zinc-blende SiC, pair made of a C-site vacancy and H in an interstitial position, 3C polytype, charge 0, spin 1/2, about C2v symmetry, nucleus: Si with 3 C at 1.88 to 1.97 Å, 3.18 Å from the atom with the most spin, mean of 2 alike / HSE06 (remark: the isotropic part lacks core polarization) / weakest principal silicon-29 hyperfine coupling: 7.35 MHz / intermediate-magnitude principal value of the ²⁹Si hyperfine tensor: 8.12 MHz / ²⁹Si HF tensor principal value A_ii (largest in magnitude): 11.2 MHz
isolated system of one neutral palladium atom and one neutral tungsten atom, lowest electronic state found, classical scattering by the repulsive part of the potential, by centre-of-mass energy / scalar-relativistic CCSD(T) (remark: not checked against measurements) / transport cross section at 100 eV: 4.89 Å² / transport cross section at 300 eV: 3.29 Å² / transport cross section at 1000 eV: 1.97 Å² / transport cross section at 3000 eV: 1.12 Å²